Computed values

ZrNb2Ru3 (space group P4/mmm) by r2SCAN meta-GGA -> magnetisation 0.10 T, spin polarisation at Fermi level 53 %
tetragonal Mg$_{30}$CrTiO$_{32}$ (space group P4/mmm, #123) by r2SCAN+U -> magnetisation 0.039 T
rhombohedral CaNb(BO$_{3}$)$_{2}$ (space group R-3, #148) by r2SCAN meta-GGA -> magnetisation 0.11 T
hexagonal Hf$_{6}$MnSe$_{2}$ (space group P-62m, #189) by r2SCAN meta-GGA -> magnetisation 0.14 T, spin polarisation at Fermi level -2 %
tetragonal MnCoIr$_{6}$ (space group P4/mmm, #123) by r2SCAN meta-GGA -> magnetisation 0.063 T, spin polarisation at Fermi level -33 %
monoclinic TlCu$_{2}$ZrF$_{8}$ (space group C2/m, #12) by r2SCAN+U -> magnetisation 0.060 T, spin polarisation at Fermi level -100 %
monoclinic Ba$_{2}$EuNbO$_{6}$ (space group C2/c, #15) by r2SCAN meta-GGA -> magnetisation 0.45 T
cubic V$_{6}$MnIn (space group Pm-3, #200) by r2SCAN meta-GGA -> magnetisation 0.038 T, spin polarisation at Fermi level -1 %
Na2CuZnF6 (space group P21/c) by r2SCAN meta-GGA -> magnetisation 0.10 T
NbVCrFe (space group F-43m) by r2SCAN meta-GGA -> magnetisation 0.23 T, spin polarisation at Fermi level 21 %
cubic Ac$_{2}$Pu$_{2}$O$_{7}$ (space group Fd-3m, #227) by r2SCAN meta-GGA -> magnetisation 0.26 T
hexagonal Co$_{5}$Si$_{3}$ (space group P6$_{3}$/mcm, #193) by r2SCAN meta-GGA -> magnetisation 0.63 T, spin polarisation at Fermi level -53 %